First-principles data

1. LaAg2Zn [Cmcm]: r2SCAN meta-GGA energy of formation -0.27 eV/atom
2. tetragonal perovskite SrRuO<sub>3</sub> [I4/mcm]: r2SCAN meta-GGA states at the Fermi level per eV per atom of its element (Sr 4d) 0.022, states at the Fermi level per eV per atom of its element (Ru 4d) 0.74, states at the Fermi level per eV per atom of its element (O 2p) 0.11
3. La<sub>8</sub>O<sub>3</sub>N<sub>4</sub> [C2/m]: r2SCAN meta-GGA magnetisation 0.048 T, spin polarisation at Fermi level -25 %
4. RbCoRhS<sub>3</sub> [P2<sub>1</sub>/m]: r2SCAN meta-GGA hole mass (at 18° from the normal to the ab plane) 2.6 m_e, hole mass (along b) 4.8 m_e, hole mass (at 18° from a) 12 m_e
5. BaCu [P6<sub>3</sub>/mmc]: r2SCAN+rVV10 unscreened plasma energy of free electrons 2.88 eV, least unscreened plasma energy over polarisations 2.70 eV, lowest plasmon 6.85 eV, plasmonic quality −ε1/ε2 at 633 nm 1.1, sunlight absorbed by an opaque piece 41 %, daylight through a 10 nm film 50 %
6. BaCa3Cu [Pm-3m]: r2SCAN meta-GGA absorption of a small sphere in water (400 to 700 nm) 50 μm²/μm³, absorption of a small sphere in water (700 to 1350 nm) 8.3 μm²/μm³
7. GdCr<sub>2</sub>Al<sub>20</sub> [Fd-3m]: r2SCAN meta-GGA elastic constant (C11) 167 GPa, elastic constant (C12) 55.2 GPa, elastic constant (C44) 62.1 GPa
8. RhAu<sub>2</sub>Zn<sub>4</sub> [I4/mmm]: r2SCAN meta-GGA electrons per atom (filled shells, Rh 4d) 8.9, band centre from the Fermi level (filled shells, Rh 4d) -2.34 eV, electrons per atom (filled shells, Au 5d) 9.8, band centre from the Fermi level (filled shells, Au 5d) -5.05 eV, electrons per atom (filled shells, Zn 3d) 10, band centre from the Fermi level (filled shells, Zn 3d) -7.42 eV
9. Ti<sub>4</sub>Mn<sub>3</sub>Au [P4/mmm]: r2SCAN meta-GGA interband ε2 (0.5 eV) 55, interband ε2 (0.75 eV) 38, interband ε2 (1 eV) 34, interband ε2 (1.25 eV) 34, interband ε2 (1.5 eV) 29, interband ε2 (2 eV) 23
10. La<sub>5</sub>CoGe<sub>2</sub> [Pbam]: r2SCAN meta-GGA quadrupole coupling size (Ge) 15.6 MHz, highest NQR line (Ge) 2.42 MHz
11. Ti6ON [P-31c]: r2SCAN meta-GGA nearest neighbours (Ti–N) 2.06 Å, nearest neighbours (Ti–O) 2.08 Å
12. Ba<sub>3</sub>Hf<sub>2</sub>MoO<sub>9</sub> [C2/m]: r2SCAN+U elastic constant (C46) 23.7 GPa
13. Mn<sub>3</sub>Ge [Pmmn]: r2SCAN meta-GGA site moments (Ge) -0.06 μB
14. Sc<sub>3</sub>ZnN [Cmmm]: r2SCAN meta-GGA nearest neighbours (Sc–N) 2.16 Å, nearest neighbours (Sc–Zn) 3.01 Å
15. C4H2KN3O [P21/c]: r2SCAN+rVV10 energy of formation -0.34 eV/atom
16. Y3AgGa12 [P4/mmm]: r2SCAN meta-GGA field gradient Vzz (Ag) 0.99 ×10²¹ V/m², field gradient's asymmetry (Ag) 0.00
17. Sr4GaAl [P4/mmm]: r2SCAN meta-GGA net moment 0.01 μB/atom
18. Ca<sub>2</sub>SnGe<sub>2</sub> [P4/mbm]: r2SCAN meta-GGA mean Bader charge (Ca) 1.37 e, mean Bader charge (Sn) -0.45 e, mean Bader charge (Ge) -1.14 e
19. Cu3GaSe4 [I-42m]: r2SCAN meta-GGA permittivity at 633 nm (ε1) 0.49, permittivity at 633 nm (ε2) 0.72
20. Ce<sub>2</sub>H<sub>2</sub>ICl<sub>3</sub> [P3m1]: r2SCAN+rVV10 distance to the next valence band of its spin 0.00 eV, distance to the valence top of the other spin 1.72 eV
21. Li<sub>4</sub>(OH)<sub>3</sub>I [P2<sub>1</sub>/m]: r2SCAN meta-GGA electron mass (normal to the bc plane) 0.41 m_e, electron mass (along b) 0.53 m_e, electron mass (along c) 0.56 m_e
22. NiPd<sub>3</sub>Ge<sub>2</sub> [Ibam]: r2SCAN meta-GGA electrons per atom (filled shells, Ni 3d) 8.9, band centre from the Fermi level (filled shells, Ni 3d) -2.29 eV, electrons per atom (filled shells, Pd 4d) 9.3, band centre from the Fermi level (filled shells, Pd 4d) -3.71 eV, electrons per atom (filled shells, Ge 4s) 1.5, band centre from the Fermi level (filled shells, Ge 4s) -9.71 eV
23. WPd2Cu [P4/mmm]: r2SCAN meta-GGA colour CIELAB (L*) 82, colour CIELAB (a*) -1, colour CIELAB (b*) 2, colour CIELAB (C*) 3
24. V14WCr [Cmmm]: r2SCAN meta-GGA sizes of spin moments (with spin-orbit coupling, Cr) 0.56 μB
25. NaTl<sub>2</sub>InCl<sub>6</sub> [I4/m]: r2SCAN+rVV10 volume 26.7 Å³/atom
26. Ba<sub>3</sub>Cu<sub>2</sub>Al<sub>2</sub>F<sub>16</sub> [P2<sub>1</sub>]: r2SCAN meta-GGA distance to the next valence band of its spin 0.00 eV, distance to the valence top of the other spin 0.10 eV
27. YCuAu<sub>4</sub>Ga<sub>2</sub> [R-3m]: r2SCAN meta-GGA nearest neighbours (Au–Ga) 2.63 Å, nearest neighbours (Cu–Au) 2.67 Å, nearest neighbours (Y–Au) 3.02 Å
28. Sc<sub>5</sub>IrZn<sub>4</sub> [P4/mmm]: r2SCAN meta-GGA (remark: metallic, and in good metals electrons carry most of the heat) bulk over shear modulus 2.77, longitudinal sound speed 4.75 km/s, transverse sound speed 2.34 km/s, mean sound speed 2.63 km/s, Debye temperature 299 K, minimum lattice thermal conductivity 0.76 W/(m K)
29. ZnSc<sub>2</sub>Te<sub>4</sub> spinel: r2SCAN+rVV10 absorption of a small sphere in water (400 to 700 nm) 11 μm²/μm³, absorption of a small sphere in water (700 to 1350 nm) 0.76 μm²/μm³
30. La3Rh4In7 [C2/m]: r2SCAN meta-GGA absorption of a small sphere in water (400 to 700 nm) 19 μm²/μm³, absorption of a small sphere in water (700 to 1350 nm) 5.1 μm²/μm³
31. KLiIrBr<sub>6</sub> [P-31c]: r2SCAN meta-GGA mean spins with what they induce (Ir) 1 μB
32. Ga<sub>5</sub>P<sub>3</sub>Te<sub>3</sub> [Pmm2]: HSE06 hybrid DFT theoretical band gap 0.33 eV